First-principles data

At the r²SCAN+rVV10 level, wurtzite Zn$_{0.67}$Mg$_{0.33}$O:Ge with 4.17% cation-site substitution and 4.17% of cation sites vacant for charge compensation (cell and ions relaxed to zero stress, single Zn$_{28}$Mg$_{16}$Ge$_{2}$O$_{48}$ SQS cell) (remark: this method missed its lab check) shows an ε$_{∞}$ perpendicular to c of 3.58 and a high-frequency dielectric constant parallel to the c axis of 3.64.

According to r²SCAN+rVV10//rev-vdW-DF2, the reaction Ru(Me-amd)2(CO)2* → Ru(CH3NC(CH3)NCH2)(Me-amd)(CO)2* + H* on Ru(0001) precovered with 10.1 H per nm² (1.59 nm² cell, Me-amd: N,N'-dimethylacetamidinate) (remark: the same calculation in rev-vdW-DF2 missed its lab check on clean surfaces' barriers; a stray imaginary mode, so a lower structure may lie near; the search may have missed a lower arrangement of the layer; the clean surface was searched harder than the layer) has an E$_{TS}$(covered) − E$_{TS}$(clean), both relative to the gas phase of 1.35 eV.

According to transition-state theory on rev-vdW-DF2//r²SCAN+rVV10, the reaction Ga(C2H5)2* → GaC2H5* + H* + C2H4(g) (β-hydride elimination; the group's β H atom goes to a surface As atom that is two bonds from its site) at a threefold atom at the trench's edge and the dimer atom that it bears (Ga-H and As-Ga(C2H5)2) on otherwise pristine GaAs(001)-(2×4)β2 (2.55 nm² surface cell) (remark: not checked against measurements) has a lg(k/s⁻¹), path start → TS, at 400 °C of -1.8, a lg(k/s⁻¹), path start → TS, at 550 °C of 0.9 and a lg(k/s⁻¹), path start → TS, at 700 °C of 2.8.

At the r²SCAN on HSE06 geometries level, Cd on Ga's site next to interstitial Ga in wurtzite GaN (space group P63mc) (charge +1, spin 1/2, about Cs symmetry, nucleus: N with 4 Ga at 1.93 to 1.99 Å, 1.93 Å from the atom with the most spin) (remark: this charge is never the stable one) shows a ¹⁴N quadrupole coupling constant e²qQ/h of -1.45 MHz and a Voronoi atomic spin population ρ of 0.078 electrons.

At the r2SCAN level, P21/c Hf$_{0.5}$Zr$_{0.5}$O$_{2}$ with 6.25% of the cations replaced by Sr and 12.5% by Nb (cell and ions relaxed to zero stress, single Hf$_{13}$Zr$_{13}$Nb$_{4}$Sr$_{2}$O$_{64}$ SQS cell) (remark: not checked against measurements) shows a mean high-frequency relative permittivity of 4.84.

At the PBEsol level, the band of the bend of OH bonded to two La (the highest in wavenumber of 3 such; one mode per cell) at the reacting site before the step O-H* + MoO2Cl2 → O-MoO2Cl* + HCl on hydroxylated h-La$_{2}$O$_{3}$(0001) slab carrying 10.0 OH groups per nm² (cell area 1.2 nm²) (remark: not checked against measurements; one of several forms of this termination) shows an out-of-plane IR intensity per cell of 1.4 km/mol.

At the LAK on r²SCAN geometries level, an O atom (bonded to 2 Ga and 1 Zn; 2.65 Å from the defect) at an O vacancy holding two H (charge 0; as two H on metals; the missing O was bonded to 2 Ga and 1 Zn; nearest metals Ga at 1.8 Å, Ga at 1.9 Å, Zn at 2.5 Å, Ga at 2.6 Å and Zn at 3.2 Å) in amorphous oxide with a metal composition of In:Ga:Zn = 1:3:6 (remark: such values missed their lab check; a learned potential made the glass) shows a C_Q(¹⁷O) of 4.96 MHz.

According to PBEsol ΔSCF on r²SCAN geometries, Pt at an interstitial site in 4H-SiC (space group #186) (4H polytype, charge 0, atom: Si with 3 C at 1.79 to 2.05 Å and 1 Pt at 2.13 Å, 2.1 Å from the defect) (remark: such values missed their lab check; the frozen core may make Si's shifts 10 to 20% too large) has a Si 2p XPS chemical shift vs. the equivalent site in the defect-free crystal of -0.21 eV and a Si 2p core-level binding energy shift relative to the average over Si sites in the perfect crystal of -0.23 eV.

At the r²SCAN+rVV10 level, the etch step (*O)3SiF + HF(g) → (*O)2SiF2 + *OH (HF breaking the Si-O back bond; biaxially strained by -4%) on α-cristobalite SiO$_{2}$(101) surface with 4.9 single silanols/nm² (1.50 nm² surface cell) (remark: charges from the smooth valence density) shows a Bader charge on the reacting O in the TS of -1.57 e, a Bader charge on the reacting Si in the TS of 3.27 e, a Bader charge on the reacting F in the TS of -0.80 e and a Bader charge on the reacting H in the TS of 0.70 e.

At the HSE06 level, a complex of Zn on a lattice site and Zn on a lattice site in Si (N↑ − N↓ equivalent to 1 μB at q = -1 and 0 μB at q = -2) (remark: such values missed their lab check) shows an E$_{rel}$ (q = -1, from the q = -2 geometry) of 0.04 eV, an electron–phonon coupling strength (Huang–Rhys factor) in charge state -1, from the geometry of charge state -2 of 2.0, an effective vibrational quantum ħΩ at charge -1 along the generalized coordinate Q between charge states -1 and -2 of 21 meV, an E$_{rel}$ (q = -2, from the q = -1 geometry) of 0.06 eV, an electron–phonon coupling strength (Huang–Rhys factor) in charge state -2, from the geometry of charge state -1 of 2.5 and an effective vibrational quantum ħΩ at charge -2 along the generalized coordinate Q between charge states -1 and -2 of 23 meV.

According to harmonic transition-state theory on optB88-vdW//rev-vdW-DF2, Si$_{2}$Cl$_{6}$* → SiCl$_{2}$SiCl$_{3}$* + Cl* on Ni/Si-terminated NiSi(111) with 5.2 Cl/nm² preadsorbed (surface cell area 1.16 nm²) (remark: the same calculation in rev-vdW-DF2 missed its lab check on clean surfaces' barriers; the barrier may be too high, as the path starts above the reactants' lowest state; the layer rearranges into a higher form than its reference, and a lower one may exist; the search may have missed a lower arrangement of the layer; may be too fast, as any rise to the separated fragments isn't counted) has a log10(k$_{f}$/s⁻¹) at 200 °C of -4.7, a log10(k$_{f}$/s⁻¹) at 300 °C of -1.8, a log10(k$_{f}$/s⁻¹) at 400 °C of 0.3 and a log10 of the unblocked reaction probability per gas-surface encounter at 300 °C (no blocking by the layer) of -13.2.

According to HSE06, a Co dopant on a Ti site in rutile TiO$_{2}$ (charge 0, spin 1/2, about C1 symmetry, nucleus: Ti with 6 O at 1.88 to 2.01 Å, 3.5 Å from the atom with the most spin) (remark: hardly checked against measurements for such a metal; a lower, rearranged state exists) has a smallest-magnitude principal value of the ⁴⁷Ti hyperfine tensor of 0.80 MHz, an intermediate-magnitude principal value of the ⁴⁷Ti hyperfine tensor of 0.83 MHz, a ⁴⁷Ti principal hyperfine coupling constant (largest in magnitude) of 1.05 MHz and a core-polarization (CP) term of the ⁴⁷Ti contact hyperfine interaction of -0.05 MHz.

According to HSE06, a W dopant on a Si site in sinoite (Si$_{2}$ON$_{2}$) (remark: a charge may not be stable; a further charge may be stable; the carriers may be the host's own) has a lowest stable charge state q of -4 e.

According to harmonic transition-state theory on rev-vdW-DF2, the elementary step HCHO* → CH$_{2}$* + O* on CH$_{2}$CHCHCH$_{2}$-covered Mo(110) with 1.8 preadsorbed CH$_{2}$CHCHCH$_{2}$ per nm² (surface cell area 1.12 nm²) (remark: this method missed its lab check on clean surfaces' barriers; the layer has a lower arrangement that the search missed; any barrier to entering the layer is left out) has a log10 of the unblocked reaction probability per gas-surface encounter at 300 °C (no blocking by the layer) of 0.0.

At the LDA level, terbium-doped tetragonal Hf$_{0.5}$Zr$_{0.5}$O$_{2}$ (space group P42/nmc) with Tb on 6.25% of its cation sites and compensating vacancies on 1.56% of its O sites (cell and ions relaxed to zero stress, single Hf$_{15}$Zr$_{15}$Tb$_{2}$O$_{63}$ SQS cell) (remark: not checked against measurements) shows a pseudocubic short-axis length of 5.034 Å, a middle pseudocubic lattice parameter of 5.049 Å and a longest pseudocubic lattice constant of 5.090 Å.

According to DD-PBE0 on HSE06 geometries, Au on a lattice site in Ge (lattice parameters fixed at measured values, defect charge 0, total spin 1/2, approximate point group Cs) (remark: sensitive to the k-mesh) has a total spin population on the Au atoms of 0.13 electrons and a total spin population on the Ge atoms of 0.87 electrons.